DFT results

Q: What does ωB97M-V//ωB97X-D3(BJ) give for the gas-phase dissociation NbF4(OtBu)⁺ (in loosely held pieces) → NbF4 + OtBu⁺ (rearranged) (remark: not checked against measurements)?
A: The 0 K dissociation energy is 0.30 eV.

Task: estimate the HSE06 on r²SCAN geometries result for an O atom (of a hydroxyl; neighbours Ga at 1.89 Å (which has 4 O), Zn at 2.10 Å (5 O), Zn at 2.21 Å (4 O); H at 0.977 Å; 0.98 Å from the defect) at interstitial H (charge +1; as a hydroxyl; nearest metals Zn at 2.3 Å, Ga at 2.5 Å, Ga at 2.6 Å, Zn at 2.7 Å and Ga at 3.1 Å) in amorphous In-Ga-Zn-O (In:Ga:Zn = 1:3:6) (remark: such values missed their lab check; a learned potential made the glass).
Answer: electric quadrupole coupling constant C_Q of the O-17 nucleus -5.83 MHz and asymmetry parameter η of the electric field gradient tensor 0.36

Task: estimate the LAK on r²SCAN geometries result for a Ga atom (bonded to 4 O; 2.33 Å from the defect) at an O vacancy holding two H (charge +2; as one H on metal and a hydroxyl; the missing O was bonded to 1 In and 2 Ga; nearest metals Ga at 1.9 Å, In at 1.9 Å, Ga at 3.1 Å, Ga at 3.2 Å and Ga at 3.6 Å) in amorphous In-Ga-Zn oxide (In:Ga:Zn = 2:3:1) (remark: such values missed their lab check; a learned potential made the glass; includes a lasting rearrangement of the glass).
Answer: quadrupole interaction constant C_Q of the ⁷¹Ga nucleus 18.1 MHz

Q: What does r²SCAN+rVV10 give for GaN in the flat-layer P6_3/mmc-type hexagonal structure (planarity imposed), with Zn on 8.33% and Si on 8.33% of cation sites (clamped to the wurtzite phase's (0001) plane at +2% biaxial strain, one quasi-random Ga40Zn4Si4N48 cell)?
A: The volume/cation is 21.69 Å³, the lattice parameter ratio c/a is 1.493 and the average in-plane normal stress, (σ1 + σ2)/2, tension positive is -8.2 GPa.

Q: What does r²SCAN+rVV10//rev-vdW-DF2 give for MoCl5* + Al* → MoCl4* + AlCl* on Mo(321) predosed to 5.4 Al per nm² (1.11 nm² cell) (remark: the same calculation in rev-vdW-DF2 missed its lab check on clean surfaces' barriers; it may split as it lands)?
A: The E_act vs. separately adsorbed reactants is 0.21 eV.

Task: estimate the RPBE//rev-vdW-DF2 result for the reaction SiH3Cl* → SiH3* + Cl* on Si-terminated PtSi(011) (axes b < a < c) precovered with 3.8 CH3 per nm² (1.58 nm² cell) (remark: not checked against measurements).
Answer: reaction energy relative to isolated adsorbed species, without coadsorbate interactions -1.32 eV

Task: estimate the DFT (r2SCAN) result for cobalt monosilicide [P2_13] (B20 structure, in tension along [111], other stresses relaxed).
Answer: true stress in tension at 30% strain 32.2 GPa

Q: What does DFT (r2SCAN) give for a Ga atom (bonded to 4 O; to 5 O without the defect; 2.28 Å from the defect) at an O vacancy holding one H (charge +1; as H on metal; the missing O was bonded to 3 Ga; nearest metals Ga at 1.7 Å, Ga at 2.3 Å, Ga at 2.5 Å, Ga at 2.9 Å and Ga at 3.3 Å) in amorphous Ga-Zn-O with Ga:Zn = 5:1 (remark: not checked against measurements; a learned potential made the glass; without the cell's charged background, about 0.2 eV higher per unit of positive charge; with the core hole its sign may differ)?
A: The initial-state Ga 1s binding energy relative to the average for gallium in the defect-free film is 0.10 eV and the initial-state contribution to the Ga 1s binding energy shift, referenced to the same atom with no defect present is 0.24 eV.

Task: estimate the r²SCAN+rVV10+SOC result for OH on S's site in free-standing monolayer 1T-HfS2 (remark: such values missed their lab check).
Answer: (+1/-1) charge transition level above the VBM 1.52 eV, (+1/-1) charge transition level below the CBM 0.05 eV and ε(+1/-1) − E_vac -5.13 eV

Task: estimate the hybrid DFT (HSE06) result for beryllium substituting for gallium complexed with zirconium substituting for gallium in β-gallium sesquioxide (in its lowest form at each charge) (remark: not checked against measurements).
Answer: change in defect formation energy at -1.5% volumetric strain under hydrostatic deformation, charge state 0 -17 meV, change in defect formation energy at +1.5% volumetric strain under hydrostatic deformation, charge state 0 12 meV, change in defect formation energy at -2% biaxial strain in the (001) plane for charge state 0 1 meV, change in defect formation energy at +2% biaxial strain in the (001) plane for charge state 0 -9 meV, strain-induced shift in formation energy for charge state q = 0, uniaxial stress along [100], ε = -1% 6 meV and strain-induced shift in formation energy for charge state q = 0, uniaxial stress along [100], ε = +1% -5 meV

Task: estimate the one-shot HSE06 on r²SCAN+rVV10 orbitals and geometries result for an unsupported (010) thin film of brookite-phase TiO2 with 6 cation layers (indexed on a 9.2 × 5.4 × 5.1 Å cell, with 5 H2O taken up on each face per 47 Å² cell) (remark: not checked against measurements; some molecules are loosely bound and turn easily; sensitive to the arrangement of H; one-shot gaps come out too wide in this compound; the k-mesh can miss a band edge).
Answer: depth of the conduction band minimum below the vacuum level, averaged over both faces 3.43 eV and theoretical Eg (counting any surface states) 4.44 eV

Q: What does TASK give for interstitial H near the interface of ZrO2/SiO2 on Si(001) (2.4 Å into the amorphous ZrO2 from interface 2, the first interface of SiO2 with ZrO2, bonded to 1 O at charge +1, bonded to 2 Zr at charge -1) (remark: one site in one model; one charge is only metastable; the H stays a proton, with its electrons on the stack's own atoms; the same calculation in HSE06 missed its lab check)?
A: The Et − Ev (0/-1), Si is -0.34 eV.

Q: What does DD-PBE0 on HSE06 geometries give for F on O's site next to a vacancy of O in HfSiO4 [I41/amd] (charge 0, spin 1/2, about Cs symmetry, nucleus: F with 2 Hf at 2.06 to 2.27 Å and 1 Si at 2.35 Å, part of the defect, 2.35 Å from the atom with the most spin) (remark: this charge is never the stable one)?
A: The isotropic ¹⁹F hyperfine coupling constant is 534 MHz, the anisotropic ¹⁹F hyperfine constant b (A∥ = a + 2b) is 53.2 MHz and the Voronoi spin population of the atom is 0.065 electrons.

Q: What does RPBE//r²SCAN+rVV10 give for the ligand transfer F* + B(CH3)3 → CH3* + BF(CH3)2, which hands CH3 to a top Al atom (originally bonded to 3 O and 3 F) on fluorinated α-Al2O3(0001) with 15.3×10¹⁴ F/cm² (1.37 nm² cell) (remark: not checked against measurements; a surface atom is also pulled from its site)?
A: The energy change from the separated reactants to the products as adsorbed, desorption not included is 1.85 eV.

Q: What does TASK give for substitutional N on the O site near the interface of SiO2 on the polar faces of GaN (2.0 Å into the amorphous SiO2 from interface 2, the N face, (000-1), of GaN against SiO2, at a site bonded to 1 Ga + 1 Si) (remark: one site in one model; the same calculation in HSE06 missed its lab check)?
A: The energy of the +2/+1 transition level relative to the valence-band edge of GaN is 0.19 eV, the energy of the +1/0 transition level relative to the valence-band edge of GaN is 0.69 eV and the energy of the 0/-1 transition level relative to the valence-band edge of GaN is 1.62 eV.

Q: What does DFT (r2SCAN) give for silver substituting for magnesium in rock-salt magnesium monoxide (net spin 2 μB at charge +1 and 1 μB at charge 0) (remark: this method missed its lab check)?
A: The (+1/0) charge transition level above the VBM is 1.16 eV and the donor ionization energy (+1/0) is 4.54 eV.

Q: What does HISS give for calcium substituting for hafnium complexed with the fluorine interstitial in monoclinic hafnium(IV) oxide [P2_1/c] (net spin 1 μB at charge -2 and 0 μB at charge -3, in a metastable form at charge -3) (remark: one charge is never the lowest (negative U); such values missed their lab check)?
A: The vertical transition energy for radiative electron capture, initial charge state -2 is 1.80 eV and the vertical photoionization energy for electron emission from charge state -3 is 5.36 eV.

Q: What does r²SCAN+rVV10 give for Fe_1 on clean NiAl(110)?
A: The minimum adatom–Ni distance in the ground-state adsorption geometry is 2.30 Å, the adsorption height at the most stable site, measured from the clean surface's topmost atom is 1.54 Å, the net Bader charge at the lowest-energy adsorption site is -0.09 e and the absolute value of the Hirshfeld-projected spin moment on the adatom, most stable site is 3.23 Bohr magnetons.

Q: What does HSE06 on r²SCAN geometries give for Zn2SnO4 (P4122) with 25% Mo substitution for Sn (3.1×10²¹ cm⁻³) (periodic array of neutral dopants, at the undoped r2SCAN lattice, no spin-orbit coupling) (remark: not checked against measurements)?
A: The mean energy of the minority-spin Mo d level in the conduction band relative to the VBM is 5.33 eV, the lower edge of the minority-spin Mo d resonance in the conduction band relative to the valence band maximum is 4.66 eV, the maximum energy of the minority-spin Mo d level within the conduction band above the VBM is 5.75 eV, the occupancy of the minority-spin Mo d level in the conduction band is 0.0 % and the Mo-projected weight of the minority-spin Mo d level within the conduction band is 70 %.

Task: estimate the HSE06 + one-dimensional multiphonon theory result for sodium substituting for gallium in zinc-blende gallium monoarsenide [F-43m] (net spin 1 μB at charge -1 and 0 μB at charge -2) (remark: from an extrapolated curve; such values missed their lab check badly, and real capture can be far faster).
Answer: hole capture cross-section σp at room temperature via direct multiphonon emission, defect charge q = -2 before capture 3.4e-14 cm², hole capture cross-section σp at 150 K via direct multiphonon emission, defect charge q = -2 before capture 6.4e-15 cm², hole capture cross-section σp at 450 K via direct multiphonon emission, defect charge q = -2 before capture 5.9e-14 cm², nonradiative hole capture coefficient at room temperature, direct multiphonon emission, for a centre initially in charge state -2 5.2e-07 cm³/s and apparent activation energy Eσ for hole capture at charge -2, from the cross-section near 300 K 0.05 eV

Task: estimate the RPBE result for N at a vacancy of Si near Si on Ti's site in pentatitanium trisilicide [P6_3/mcm] (replacing one 4d Ti atom) (remark: not checked against measurements; probably only metastable against splitting into two defects).
Answer: formation energy relative to that of interstitial N next to a vacancy of Ti, vacancy on the 4d Ti site -0.36 eV

Task: estimate the TASK on r²SCAN+rVV10 geometries result for 2H-WSe2 (P63/mmc) with Mo on 4.17% of the W sites (6.7×10²⁰ cm⁻³) (bulk layered crystal, periodic array of neutral dopants, at the undoped r2SCAN+rVV10 lattice, no spin-orbit coupling) (remark: the same calculation in HSE06 missed its lab check).
Answer: theoretical doped-minus-undoped band gap difference using the host-like band edges -0.009 eV

Q: What does rev-vdW-DF2 give for hexacarbonyl(tert-butylacetylene)dicobalt adsorbed on pristine Pt(111) (coverage 0.94 per nm², intact) (remark: partly dissociated, with a bond stretched by over 18%; at best metastable, as a reacted form is lower in r2SCAN+rVV10)?
A: The closest bonding distance of adsorbate C to surface Pt is 1.98 Å.

Task: estimate the PBEsol on rescaled r²SCAN geometries result for a free-standing 0.71 nm thick (111) film of Ag [Fm-3m] (3 atomic layers, with 6.9 H atoms/nm² adsorbed in an ordered layer on the top face, 300 K, current along [10-1]) (remark: not checked against measurements).
Answer: width-normalised Sharvin conductance GSh/W 4.79 G₀/nm, ballistic conductance normalised to cross-sectional area 0.529 ×10¹⁵ S/m², ballistic conductance per unit area normalised by its bulk value 0.572, conductivity relative to bulk at the same constant relaxation time 0.405 and ballistic conductance normalized to the clean-film value in the same crystallographic direction 0.536